Q: What does r²SCAN+rVV10 give for Hf0.5Zr0.5O2 in the tetragonal P42/nmc structure with Ba replacing 3.12% of the cations, charge-balanced by vacancies on 1.56% of the O sites (polar-phase (111) in-plane lattice, ε∥ = 0%, this phase in its lowest-energy epitaxial orientation, single quasirandom Zr16Hf15BaO63 supercell) (remark: the tetragonal cell is distorted, and is tetragonal only on average)?
A: The mean Born effective charge of Ba is 2.80 e, the mean Born effective charge of Hf is 5.26 e, the mean Born effective charge of Zr is 5.39 e and the mean Born effective charge of O is -2.67 e.